First-principles data

BaZnCO3F2 (space group P63/m), B substituting for C, 25% B; HSE06; lattice parameter a: 4.888 Å; c: 9.938 Å; average distance from the impurity site to the 3 nearest atoms: 1.345 Å; change in cell volume per atom: 0.446 %
B2 KF, bromine substituting for fluorine (Br_F), 1 in every 16 substituted; HSE06; lattice parameter a: 3.303 Å; average distance from the impurity site to the 8 nearest atoms: 3.080 Å; change in cell volume per atom: 7.306 %
B2 CoFe, osmium substituting for iron (Os_Fe), 1 in every 16 substituted; r2SCAN; lattice parameter a: 2.849 Å; average distance from the impurity site to the 8 nearest atoms: 2.500 Å; change in cell volume per atom: 1.119 %
CaAl2B2O7 (space group R32), In substituting for Al, 1 in 8; HSE06; lattice parameter a: 4.829 Å; c: 24.01 Å; average distance from the impurity site to the 4 nearest atoms: 2.009 Å; change in cell volume per atom: 2.594 %
C5 Nb1 Ta2 Ti2 (space group R-3m), hafnium substituting for titanium (Hf_Ti), 1 in every 8 substituted; r2SCAN; lattice parameter a: 3.136 Å; c: 38.38 Å; average distance from the impurity site to the 6 nearest atoms: 2.249 Å; change in cell volume per atom: 1.085 %
Cu1 O1 (space group P42/mmc), biaxially strained by +1.5% in the (001) plane; PBEsol; lattice parameter a: 2.942 Å; c: 5.043 Å
Ag5 Pd4 Sn3 (space group P3m1), cadmium substituting for silver (Cd_Ag) (site 2 of 5), 1 in every 20 substituted; r2SCAN; lattice parameter a: 3.119 Å; c: 26.41 Å; average distance from the impurity site to the 12 nearest atoms: 3.074 Å; change in cell volume per atom: 0.703 %
GaAl4P4As (space group R3m); PBEsol; lattice parameter a: 3.892 Å; c: 47.68 Å
Ag5 Co4 Cu3 (space group P3m1), iron substituting for copper (Fe_Cu) (site 3 of 3), 16.7% Fe-doped; r2SCAN; lattice parameter a: 2.714 Å; c: 26.19 Å; average distance from the impurity site to the 12 nearest atoms: 2.654 Å; change in cell volume per atom: 0.306 %
Nb1 Se2 Te2 W1 (space group Cm), bismuth substituting for selenium (Bi_Se) (site 1 of 4), 12.5% Bi-doped; r2SCAN+rVV10; lattice parameter a: 28.53 Å; unit-cell parameter b: 3.479 Å; c: 5.974 Å; average distance from the impurity site to the 3 nearest atoms: 2.949 Å; change in cell volume per atom: 0.980 %
Si (space group C2/m); r2SCAN; lattice parameter a: 10.72 Å; unit-cell parameter b: 3.841 Å; c: 6.543 Å
Y5GaAl4 (space group P4/mmm); r2SCAN; lattice parameter a: 3.593 Å; c: 18.01 Å; density: 4.445 g/cm3; ⟨dNN⟩: 3.109 Å; shortest interatomic distance: 3.092 Å
BaTaSe3 (space group P63/mmc); r2SCAN; lattice parameter a: 7.241 Å; c: 5.880 Å; density: 6.907 g/cm3; ⟨dNN⟩: 2.804 Å; shortest interatomic distance: 2.613 Å
Al2 Ca1 O4 (space group P21/m), iron substituting for aluminum (Fe_Al) (site 1 of 2), 1 in every 8 substituted; HSE06; lattice parameter a: 5.590 Å; unit-cell parameter b: 3.785 Å; c: 7.077 Å; average distance from the impurity site to the 6 nearest atoms: 2.010 Å; change in cell volume per atom: 1.671 %
Al2 Ga1 Sb3 (space group P2), indium substituting for gallium (In_Ga), 1 in every 4 substituted; r2SCAN; lattice parameter a: 6.202 Å; unit-cell parameter b: 6.201 Å; c: 9.785 Å; average distance from the impurity site to the 4 nearest atoms: 2.797 Å; change in cell volume per atom: 1.639 %
Al5 W1 (space group P6322), iridium substituting for aluminum (Ir_Al) (site 3 of 3), 1 in every 30 substituted; r2SCAN; lattice parameter a: 4.841 Å; c: 8.885 Å; average distance from the impurity site to the 12 nearest atoms: 2.740 Å; change in cell volume per atom: -0.431 %